Simulation summary

## phosphorus-doped oxide (PSG) with 1 P per 8 Si (Si32P4O74 cell), one HF molecule, bottleneck geometry for a single cell: centre to nearest atom of the empty glass 2.24 Å, ring composition 8 Si, 1 P and 9 O, shortest guest–glass separation H···O 1.51 Å
r2SCAN on r2SCAN+rVV10 geometries results
remark: not checked against measurements; the glass is a bond-switching model
permeation barrier (highest point on the lowest-barrier path through the glass, relative to the free gas): 0.16 eV
diffusion barrier (highest point on the lowest-barrier path through the glass, relative to the lowest-energy site): 0.81 eV

## the reaction cyclo[CCH2CH2CHCHCH2CH2CH]* → cyclo[CCCH2CH2CHCHCH2CH2]* + H* on Ru(0001)
optB88-vdW//rev-vdW-DF2 results
remark: not checked against measurements
reaction energy with each species adsorbed separately: -0.55 eV

## amorphous SiO2 with a methylated surface, used as a model of SiOCH, having 2.8 Si-CH3 and 1.4 OH per square nanometer, reaction C5H9O2* + H2 → tBuCOOH + H* at a full inhibitor layer of pivalic acid (bound by tBuCOOH + OH* → C5H9O2* + H2O; 0.7 per nm²), surface cell area 1.45 nm², p = 10 Pa
transition-state theory on r2SCAN+rVV10 results
remark: this method missed its lab check on layers' densities and losses; one patch of a glass that a learned potential made; the slab may have a lower form
Arrhenius activation energy of the reaction from the adsorbed state at 250 °C: 1.75 eV
lg(A/s⁻¹) for the forward reaction of the adsorbed reactant, T = 250 °C: 9.1
common logarithm of the forward reaction rate coefficient (per second, from the adsorbed state) at 250 °C: -7.7
log k_b (base 10, backward reaction, s⁻¹) at 250 °C: 4.5
log10 of the reaction probability per impingement at T = 250 °C: -19.8

## gaseous WH(NH2NH)Cp2
ωB97X-D3(BJ) results
electric dipole magnitude: 2.88 D

## vacancy-compensated Bi-doped Pca2₁ ZrO2, Bi on 6.25% of cation sites and vacancies on 1.56% of O sites, cell and ions relaxed to zero stress, single Zr30Bi2O63 SQS cell
DFT-LDA results
remark: not checked against measurements
arithmetic mean of the Voigt and Reuss bulk moduli: 208 GPa
modulus of rigidity (Hill average): 100 GPa

## the aqueous cleavage of the Ga-P bond of Ga(OH)2(H2O)-PH2 (a cluster model of GaP) by acid hydrolysis with H3O⁺, no further explicit waters, etchant at 1 mol/L, hydrolysis
PBE0-D3(BJ)/SMD//B3LYP-D4 results
remark: this method missed its lab check; includes the metal's uptake of water; the metal may hold too few waters; with so few waters the separated reactants lie too high, so the etchant seems too reactive
ΔG_RC relative to isolated reactants (T = 25 °C): -68.3 kJ mol⁻¹
Gibbs energy of the first transition state relative to the separated reactants (2 H transfers, 25 °C): 2.6 kJ/mol
free-energy change at 25 °C from the separated reactants to the intermediate with the bond unbroken and no new group besides water on the metal: -53.4 kJ mol⁻¹
Gibbs free energy change ΔG on going from the separated reactants to the second TS (Ga–P scission) at 25 °C: -36.3 kJ mol⁻¹
G_rel of the product complex (25 °C, reference: infinitely separated reactants): -44.9 kJ mol⁻¹

## gas-phase reaction [In(NH2)3]2 → 2 In(NH2)3
a collision-limit estimate on PBE0-D3(BJ) results
remark: not checked against measurements
log10 of the upper limit to the high-pressure-limit rate constant (s⁻¹) at 200 °C: -2.1
log10 of the upper limit to the high-pressure-limit rate constant (s⁻¹) at 300 °C: 1.6
log10 of the upper limit to the high-pressure-limit rate constant (s⁻¹) at 400 °C: 4.3

## gas-phase DEA reaction e⁻ + PtS → Pt + S⁻
r2SCAN-D4//ωB97X-D3(BJ) results
remark: not checked against measurements; includes a large, rough spin-orbit shift; a ground state's spin is unsure
thermodynamic threshold (T = 0 K): 2.37 eV

## low-density amorphous InGaZnO4 (5.53 g/cm³), Ga atom (bonded to 4 O at 1.84 to 1.88 Å), quenched sample no. 6, free of defects
r2SCAN with semicore states results
remark: such values missed their lab check; a learned potential made the glass
⁷¹Ga C_Q: -14.8 MHz

## ionizing electron–Ir(SiH3)(CO)3 collision in the gas phase that yields the Ir(SiH3)(CO)2 cation, a neutral CO fragment and 2 free electrons
r2SCAN-D4//ωB97X-D3(BJ) results
remark: not checked against measurements
thermodynamic threshold (T = 0 K): 10.08 eV

## pair of neutral Kr and Rb atoms in vacuum, unrestricted formalism, lowest electronic state obtained
scalar-relativistic r2SCAN results
net number of unpaired electrons at 1.3 Å: 3
net number of unpaired electrons at 1.4 Å: 1
net number of unpaired electrons at 1.5 Å: 1
net number of unpaired electrons at 1.6 Å: 1
net number of unpaired electrons at 1.8 Å: 1
net number of unpaired electrons at 2 Å: 1

## monoclinic HfO2, oxygen divacancy (Vac(O)–Vac(O)), charge -1, spin 1/2, on the O site with 4 Hf at a mean 2.20 Å and the O site with 4 Hf at a mean 2.20 Å, about Ci symmetry, nucleus: O with 3 Hf at 2.03 to 2.11 Å, 3.6 Å from the atom with the most spin, mean of 2 alike
r2SCAN on HSE06 geometries results
¹⁷O nuclear quadrupole coupling e²Qq/h: 0.65 MHz
Voronoi atomic spin population ρ: 0.033 electrons

## PF adsorbed on the (010) surface of NiSi with mixed Ni/Si termination (lattice parameters b < a < c)
rev-vdW-DF2 results
remark: this method missed its lab check
formation energy taking HF(g), PH3(g) and H2(g) as reference states: -1.65 eV

## In-Ga-Zn oxide (amorphous, 1:1:2 metal atomic ratio), O atom (neighbours Ga at 1.88 Å (which has 4 O), In at 2.06 Å (5 O), In at 2.19 Å (6 O)), quenched sample no. 2, free of defects
r2SCAN meta-GGA results
remark: not checked against measurements; a learned potential made the glass
ΔE_B(O 1s, initial state) with respect to the pristine-film O average: 0.23 eV

## gaseous MoO(Me-amd), name: (N,N'-dimethylacetamidinato)oxomolybdenum
ωB97M-V//ωB97X-D3(BJ) results
ground-state 2S + 1 value: 4

## clean alpha-Al2O3 (0001), ordered monolayer of the thiol C11H25NS (R-SH → RS* + H*, R = 11-aminoundecyl, H* on a surface anion), 3.41 × 10¹⁴ molecules/cm², 2 per cell
rev-vdW-DF2 results
remark: this kind of calculation missed its lab check; such changes were mostly too negative
surface-dipole contribution to the work function change on coating (vacuum-level step, no band bending): 1.31 eV

## amorphous Si3N4 with 4.3 NH2 and 4.3 NH per nm², etch step (*N)2SiF2 + H2O(g) → (*N)SiF2(OH) + *NH (H2O breaking the Si-N back bond; once the site has reacted with 1 HF), at the Si that starts bonded to F at 1.59, F at 1.61, N at 1.73 and N at 1.75 Å, whose 1.73 Å bond breaks, 1.16 nm² cell
RPBE//r2SCAN+rVV10 results
remark: r2SCAN+rVV10 missed its lab check on barriers; its edge-sharing tetrahedra may be unusually reactive; one patch of a glass that a learned potential made; one site of one small amorphous model; the surface is metastable, as it has a lower form
activation barrier relative to the adsorbed reactants: 1.69 eV
barrier height relative to the separated reactants: 1.66 eV
ΔE‡_rev: 0.43 eV

## restructured hydroxylated hexagonal La2O3(0001) carrying OH, following ligand exchange of 10.0 OH nm⁻² for Br, 1.20 nm² surface cell
HSE06//r2SCAN+rVV10 results
remark: a rebuilt layer, which a real surface needn't reach
VBM of the upper half of the slab vs. vacuum: -7.76 eV
lowest empty level of the top half of the slab, measured from vacuum: -2.76 eV

## the reaction Si2H6* → SiH3SiH2* + H* on Si-terminated C54-TiSi2(111) precovered with 8.8 Br per nm², 1.36 nm² cell
optB88-vdW//rev-vdW-DF2 results
remark: the same calculation in rev-vdW-DF2 missed its lab check on clean surfaces' barriers; the surface itself rearranges; the layer rearranges into a higher form than its reference, and a lower one may exist; an adsorbed state may be short-lived; the layer has a lower arrangement that the search missed; the search may have missed a lower arrangement of the layer; may include a further rebuilding of the surface; the layer is metastable
reverse reaction barrier with respect to separately adsorbed products: 1.21 eV

## bulk Ge (Fd-3m) containing C_Ge defects at a site fraction of 0.781% (3.4×10²⁰ cm⁻³), neutral dopants arranged periodically, fixed undoped r2SCAN cell, without spin-orbit interaction, E_c evaluated at L
TASK on r2SCAN geometries results
remark: not checked against measurements; other states lie between the host-like edges
calculated doped-supercell band gap (filled to empty bands, sampled k-points): 0.273 eV

## amorphous In-Ga-Zn oxide (In:Ga:Zn = 4:2:3), O atom (bonded to 2 In and 1 Ga; 3.27 Å from the defect) at an O vacancy (charge +2; the missing O was bonded to 2 In and 1 Ga; nearest metals In at 2.3 Å, In at 2.3 Å, Ga at 2.4 Å, Zn at 2.6 Å and Zn at 3.4 Å)
HSE06 on r2SCAN geometries results
remark: such values missed their lab check; a learned potential made the glass
NQCC C_Q for ¹⁷O: 5.76 MHz

## wet-etch step in which aqueous OH⁻ breaks the Si-Sn bond of the SiGeSn cluster model SiF3-SnH3, 3 extra explicit H2O, [etchant] = 1 M, associative pathway
ωB97M-V/SMD//B3LYP-D4 results
remark: this method missed its lab check; in ωB97M-V/SMD it lies below a neighboring minimum, so is no barrier from that side
Gibbs free energy of the fourth transition state (H transfer) relative to the separated reactants at 25 °C: -71.7 kJ mol⁻¹

## a-AlN, reaction Al-N + NH3 → Al-NH2 + H-N of one molecule with one Al-N bond, one typical site: 1.84 Å bond, attacked Al with 4 N neighbors, leaving N with 4 Al neighbors, angles to the bond 85°, 126° and 129°
r2SCAN on r2SCAN+rVV10 geometries results
remark: barely checked against measurements; a learned potential made the glass; other bonds change too; probably about 0.2 eV too low, to judge by coupled cluster on molecules; the search is unsure in glasses with a metal; the attacked bond doesn't fully break
E_a (from the molecule's lowest state next to the bond): 0.75 eV

## In-Ga-Zn oxide (amorphous, 1:3:2 metal atomic ratio), O atom (bonded to 1 In and 2 Ga; 3.88 Å from the defect) at an O vacancy (charge +2; the missing O was bonded to 1 In, 1 Ga and 1 Zn; nearest metals Zn at 1.7 Å, Ga at 2.0 Å, In at 2.3 Å, Ga at 2.6 Å and Ga at 2.8 Å)
HSE06 on r2SCAN geometries results
remark: such values missed their lab check; a learned potential made the glass
NQCC C_Q for ¹⁷O: 5.28 MHz